Computed values

According to r²SCAN, substitutional Ru on the Al sublattice at the Al3Sc(111)/N-terminated wurtzite AlN(000-1) coincidence interface (Γ = 1/1.16 atoms/nm², 4:13 interface supercell, twisted by 13.9°, AlN lattice strained 3.2% and 3.2%) (remark: not checked against measurements; an idealized interface, with no sites tried inside the AlN; the solute relaxes over 1 Å off that site) has a solute binding energy at the most stable site relative to a substitutional site in bulk Al3Sc, negative if bound of -0.73 eV.
According to rev-vdW-DF2, the band of the O-H stretch of OH bonded to Si (one mode per cell) at the reacting site before the step O-SiMe3* + MgCp2 → O-Mg(C5H5)* + Si(C5H5)Me3 (earlier: SiMe3(NMe2) binds at O-H and loses NMe2 as HNMe2) on α-cristobalite SiO2(101) with 4.9 single silanols per nm² (1.6 nm² cell) (remark: not checked against measurements) has an absolute IR intensity A per cell (E-field perpendicular to the surface) of 29 km/mol.
According to r²SCAN, an added V atom in NbB2 (P6/mmm) (in a B site, the original B pushed off it) has a q_Bader(V) of 0.64 e, a local magnetic moment on V of 0 μ_B, an Ω_rel of 21.4 Å3 and a shortest V-B interatomic distance of 1.97 Å.
At the harmonic transition-state theory on RPBE//rev-vdW-DF2 level, the dissociative step Si2H6* → 2 SiH3* on the Si-terminated CoSi2(111) slab precovered to 9.9 Cl nm⁻² (A = 1.12 nm²) (remark: the layer has a lower arrangement that the search missed; the surface itself rearranges; the layer rearranges into a higher form than its reference, and a lower one may exist; may include a further rebuilding of the surface; no saddle, and the path may rise further) shows a log₁₀ of the reaction probability per gas-surface collision at 300 °C, without blocking by the layer of -45.6.
According to HSE06 ΔSCF on r2SCAN+rVV10 geometries, an O atom (bonded to C, and to La of the surface; accepting an H bond from O) of intact adsorbed acetylacetone (enol) on unfunctionalized (0001) face of hexagonal La2O3 (adsorption density 0.83 nm⁻²) (remark: its lab check passed, but had no case like this; the substrate's O line converged slowly; at best metastable, as a reacted form is lower; a little less sure, as it converged slowly) has an O 1s relative binding energy (substrate line set to zero) of 2.25 eV.
According to HSE06, niobium incorporated on the indium sublattice in InAl3As4 (P-43m) (ordered alloy) has a minimum Nb–As interatomic distance in charge state -1 of 2.57 Å and a displacement of Nb from the lattice site in charge state -1 of 0.08 Å.
According to HSE06 on r2SCAN+rVV10 geometries, the 2H polytype of MoS2 (P63/mmc) with antimony replacing 6.25% of the sulfur (2.3×10²¹ dopant atoms per cm³) (layered bulk crystal, periodic neutral dopants, pristine r2SCAN+rVV10 cell, no SOC) (remark: not checked against measurements; a negative gap means that bands overlap; its carriers just fill a band of the ordered array, and might be free in a random alloy) has a calculated gap between occupied and unoccupied bands of the doped supercell at the sampled k-points of -0.076 eV.
At the DD-PBE0 on HSE06 geometries level, Tc on Zr's site in monoclinic ZrO2 (P21/c) (charge +1, spin 1, about C1 symmetry, nucleus: O with 1 Tc at 2.13 Å, 3 Zr at 2.20 to 2.31 Å and 1 O at 2.42 Å, 2.13 Å from the atom with the most spin) shows an isotropic ¹⁷O HFCC of 1.48 MHz, an electron–nuclear dipolar coupling constant T for ¹⁷O (A∥ = A_iso + 2T) of 3.26 MHz, a ¹⁷O quadrupole coupling constant of -4.26 MHz and a Voronoi spin population of the atom of -0.001 electrons.
According to rev-vdW-DF2, the reaction Rh(acac)(CO)2* → Rh(CO)2* + acac* on Rh(111) precovered with 11.4 Al per nm² (1.57 nm² cell, acac: acetylacetonate) (remark: this method missed its lab check on clean surfaces' barriers; the layer has a lower arrangement that the search missed; the barrier may be far too high, as the path may not begin at the reactant's lowest pose; the surface itself rearranges; the layer rearranges into a higher form than its reference, and a lower one may exist; the search may have missed a lower arrangement of the layer; it binds differently on the clean surface) has a change in transition-state energy from the clean surface, with both energies relative to the gas of -1.37 eV.
At the HSE06 level, a Ga dangling bond with two Sb and one O back-bond near the Al2O3/Ga-terminated GaSb(001) interface (0.2 Å into the GaSb from interface 1, the upper cation-terminated (001) face of GaSb against Al2O3, total charge 0, reaction: Ga• + H2O → Ga-OH + H) (remark: one path at one site in one model; the released atom ends up bonded, not free; more than one step, with one saddle converged; the products have a lower arrangement; not checked against measurements) shows a reverse barrier of 0.88 eV.
At the HSE06 level, an adatom of H on free-standing monolayer WSe2 (2H) under 2% biaxial compression (remark: the same atoms are lower as another defect; not checked against measurements) shows a binding energy of the free neutral atom to the sheet (positive if bound) of 0.21 eV.
According to HSE06, an In atom (bonded to 5 O at 2.08 to 2.15 Å; 3.3 Å from the defect's centre; 1.4 Å into the amorphous In2O3 from the interface) at an O vacancy with 2 La in place of 2 Hf beside it (charge +2; 1.5 Å into the amorphous HfO2 from the interface) in a stack of amorphous HfO2 on amorphous In2O3 (remark: one small model of the interface; includes a wider rearrangement of the stack) has an IAO-derived net atomic charge q(In) in the ground state of 1.19 e.
According to optB86b-vdW on r2SCAN geometries, indium diffusion by exchange with a vacancy in ZrSi2 (Cmcm) (on Si's site, paired with a Si vacancy, axes c < a < b, rich limits from the pure elements or spontaneous vacancy formation, competing phases ignored) (remark: the same calculation in r2SCAN missed its lab check; diffusion in real samples may be far faster) has an activation energy of diffusion with equilibrium vacancies, Zr-rich of 1.03 eV and an activation energy of diffusion with equilibrium vacancies, Si-rich of 2.04 eV.
According to TASK, a-La2O3/a-HfO2 interface with a nearby oxygen vacancy (interface 1, depth 0.5 Å into a-HfO2, CN(Hf) = 2, CN(La) = 2) (remark: one site in one model; a lower structure may be missing; the same calculation in HSE06 missed its lab check) has a U_eff (q = +1) of 0.03 eV.
At the PBEsol level, the solute Mg on the (111) surface of Cu (Fm-3m) (unreconstructed, with the A step (close-packed, with a square microfacet), on the vicinal (557) surface with terraces 12.4 Å wide, one Mg per 7.6 Å of step, with Mg as an adatom on the terrace, in an fcc hollow) shows a z − z(unrelaxed terrace) of 1.99 Å and a shortest Mg-Cu interatomic distance of 2.53 Å.
According to LAK on r2SCAN geometries, an In atom (neighbours O at 2.07, 2.08, 2.09 and 2.31 Å; H at 1.83 Å; nearest metal In at 3.28 Å; 1.83 Å from the defect) at an O vacancy holding one H (charge -1; as H on metal; the missing O was bonded to 3 In and 1 Ga; nearest metals Ga at 1.7 Å, In at 2.0 Å, In at 2.4 Å, In at 2.7 Å and In at 2.9 Å) in amorphous indium-gallium oxide (1:1 In:Ga) (remark: such values missed their lab check, which had only other elements; a learned potential made the glass; the structure isn't a minimum in HSE06; it may ionize in a larger cell; metals trap two of the electrons, and in HSE06 such forms are almost never as stable as charge +1) has a ¹¹⁵In quadrupole coupling C_Q (eQV_zz/h) of -193 MHz and an electric field gradient asymmetry parameter of 0.84.
According to r²SCAN, a Ga atom (bonded to 4 O; 3.88 Å from the defect) at an O vacancy with one H 2.1 Å away (charge -1; as H on metal; the missing O was bonded to 3 Ga; the metals nearest to the vacant site are Ga at 1.4 Å, Ga at 1.6 Å, Ga at 2.2 Å, Ga at 3.2 Å and Ga at 3.6 Å) in amorphous Ga2O3 (remark: such values missed their lab check; a learned potential made the glass; metals trap two of the electrons; the sign means little, as η is near 1) has a ⁷¹Ga NMR quadrupolar coupling parameter C_Q of 24.9 MHz and an electric field gradient asymmetry parameter of 0.95.
At the r²SCAN level, tungsten incorporated on the rhodium sublattice in RhAl (Pm-3m) (remark: not checked against measurements) shows a solution energy of W relative to bulk W and bulk Rh of 3.18 eV.
According to rev-vdW-DF2, the band of the O-H stretch of OH bonded to two Hf (2 modes per cell) at the reacting site before the step O-H* + MoO2Cl2 → O-MoO2Cl* + HCl on a-HfO2 with 6.7 surface OH sites per nm² (simulation cell of 1.2 nm²) (remark: not checked against measurements; one small patch, and a learned potential made the glass) has an absolute IR intensity A per cell (E-field perpendicular to the surface) of 56 km/mol.
At the HSE06 on r2SCAN geometries level, an In atom (bonded to 5 O; 3.18 Å from the defect) at interstitial H (charge +1; as a hydroxyl; nearest metals Zn at 2.4 Å, Zn at 2.5 Å, Zn at 2.5 Å, Zn at 2.7 Å and In at 3.2 Å) in amorphous indium gallium zinc oxide with an atomic ratio of In:Ga:Zn = 1:1:4 (remark: such values missed their lab check, which had only other elements; a learned potential made the glass) shows a ¹¹⁵In quadrupole coupling C_Q (eQV_zz/h) of 268 MHz.
At the r²SCAN level, an O atom (bonded to 2 In and 1 Ga; 3.99 Å from the defect) at interstitial H (charge +1; as a hydroxyl; nearest metals Ga at 2.4 Å, In at 2.6 Å, Ga at 2.7 Å, Ga at 2.7 Å and In at 3.2 Å) in amorphous indium gallium zinc oxide with an atomic ratio of In:Ga:Zn = 3:2:1 (remark: not checked against measurements; a learned potential made the glass; without the cell's charged background, about 0.2 eV higher per unit of positive charge; with the core hole its sign may differ) shows an O 1s XPS binding energy shift (initial-state approximation) referenced to the mean of all O sites in the defect-free film of -0.68 eV and an O 1s binding energy shift without final-state effects, relative to the same atom in the absence of the defect of 0.12 eV.
According to ωB97M-V/C-PCM//B3LYP-D4, aqueous oxidation of an edge Si(OH)F-Si linkage in an H-terminated 10-atom Si cluster that represents the (100) surface, by H2O2 in the presence of HCl (3 extra explicit H2O, preassociated etchant at 1 mol/L, multistep oxidation) (remark: this method missed its lab check) has an effective activation Gibbs energy at 25 °C (maximum rise above the lowest preceding minimum, reactants included) of 68.5 kJ/mol and a lg(k/s⁻¹) per bond from Eyring theory at 25 °C and c(preassociated etchant) = 1 mol/L of 0.8.
At the r2SCAN-D4/SMD//B3LYP-D4 level, hydrolytic cleavage of the silicon–oxygen bond of the SiO2 model compound Si(OSiH3)(OH)2-OSiH3 by H2O in an aqueous medium (1 additional explicit water molecule(s), neat water, associative pathway) (remark: this method missed its lab check; the change with temperature is unreliable) shows a log10 of the per-bond transition state theory rate in s⁻¹ at 80 °C in pure H2O of -3.5 and a log10 of the per-bond transition state theory rate in s⁻¹ at 160 °C in pure H2O of -2.1.
According to HSE06-D3//r2SCAN+rVV10, EtOH adsorbed on AlN(10-10), with one NH2 on each top Al and one H on each top N (non-dissociative adsorption, θ = 1.08 nm⁻²) (remark: not checked against measurements) has an adsorption energy (negative if bound) of -0.61 eV.
At the PBEsol level, the band of the symmetric Mo-Cl stretch of Cl bonded to Mo (mixed with the motion of the slab's own bonds; one mode per cell) at the reacting site before the step O-MoCl4* + H2O → O-MoCl3(OH)* + HCl (earlier: MoCl5 binds at O-H and loses Cl as HCl) on hydroxylated α-Al2O3(0001) with a bridging OH density of 15.3 nm⁻² (simulation cell of 1.4 nm²) (remark: such values missed their lab check in r2SCAN+rVV10; less sure, as it couples to atoms that were held) shows a harmonic wavenumber of 357 cm⁻¹.
At the harmonic transition-state theory on RPBE//rev-vdW-DF2 level, the reaction Ru(MeCp)2* + H* → Ru(MeCp)* + MeCpH* on Ru(0001) precovered with 10.1 H per nm² (1.59 nm² cell, MeCpH: 1-methylcyclopentadiene) (remark: the search may have missed a lower arrangement of the layer; the path may rise further; only an estimate, as no saddle converged; may be too fast, as any rise to the separated fragments isn't counted) shows a base-10 logarithm of the per-site forward rate constant in s⁻¹ at 200 °C and unit coverages of -2.2, a base-10 logarithm of the per-site forward rate constant in s⁻¹ at 300 °C and unit coverages of 0.4 and a base-10 logarithm of the per-site forward rate constant in s⁻¹ at 400 °C and unit coverages of 2.2.
According to r2SCAN+rVV10, the reaction Si(SiH3)4(g) → Si(SiH3)3* + SiH3* (dissociative adsorption; the two halves go to facing atoms of two dimer rows) at whichever two nearby dimer atoms give the lowest path (bare Ge and bare Ge) on clean Ge(001) 2×1 (surface supercell of 2.56 nm²) has a TS bond distance Si-Ge, shorter of the two bonds formed in the reaction of 2.74 Å, a TS bond distance Si-Ge, longer of the two bonds formed in the reaction of 3.09 Å, a R(Si-Si) in the transition-state geometry, bond broken of 2.46 Å and a lower bound on the TS imaginary frequency of 58 cm⁻¹.
According to rev-vdW-DF2 on r2SCAN+rVV10 geometries, the reaction Si-Si + H2 → Si-H + H-Si of one molecule with one Si-Si bond in Si-rich hydrogenated amorphous silicon nitride (a-SiN:H, 13 at.% H, Si52N56H16 supercell) (one 2.26 Å bond screened for low saddle-point energy, nearest neighbours 3 N plus 1 Si for the attacked Si and 3 N plus 1 Si for the leaving Si, whose remaining bonds lie 96°, 109° and 122° from this one) (remark: the same calculation in r2SCAN+rVV10 missed its lab check on reaction energies; the glass is a bond-switching model) has a reaction energy relative to the gas-phase molecule and the pristine glass (negative = exothermic) of -0.07 eV.
At the ωB97X-D3(BJ) level, the pre-reaction complex of the gas-phase protolysis Hf(OH)Cl3 + H2O → Hf(OH)2Cl2 + HCl (singlet state) shows a Hf–Cl separation for the bond that undergoes scission in the reaction of 2.38 Å, a Mayer bond order of the Hf–Cl bond broken in the reaction of 0.98, a H–O separation for the bond that undergoes scission in the reaction of 0.97 Å, a Mayer bond order of the H–O bond broken in the reaction of 0.95, a d(Hf–O) for the bond formed by the reaction of 2.36 Å and a Mayer bond index of the Hf-O bond that the reaction creates of 0.32.
According to r²SCAN, polar orthorhombic (Pca21) Hf0.5Zr0.5O2 with Zn on 3.12% of the cation sites and compensating vacancies on 1.56% of the O sites ((111) film at +2% biaxial strain, one quasi-random Zr16Hf15ZnO63 cell, uniform polarization reversal with the polar and spacer layers swapping roles) (remark: not checked against measurements; another path to the same state is lower) has a barrier height for polarization switching of 44.5 meV per formula unit.
At the r²SCAN level, In_Al near the a-Al2O3/a-InGa3Zn2O8 interface (at a depth of 0.9 Å in amorphous Al2O3 from interface 1, 6-fold coordinated by O) (remark: one site in one model; shallow levels aren't counted) shows a stable charge q between the valence and conduction band edges of a-InGa3Zn2O8 of 0.00 e.
According to r2SCAN+rVV10 on r2SCAN geometries, cleavage on the (0001) plane of Re (P63/mmc) (interlayer spacing 2.23 Å at the cleavage plane) (remark: not checked against measurements; in r2SCAN the structure is unstable, or nearly so, even before it's strained) has an unrelaxed work of separation (both surfaces combined) of 6.96 J m-2 and a rigid-block cohesive strength estimated at the separation of maximum traction in r2SCAN of 46.5 GPa.